DFT results

crystal, space group, theory, remark, mixing energy relative to PdCu and ZnCu in the Pm-3m structure [meV per atom]
ZnPdCu2, P4/mmm, GGA-PBEsol, doubtful: the cell and its end members may not have kept one structure, -166.5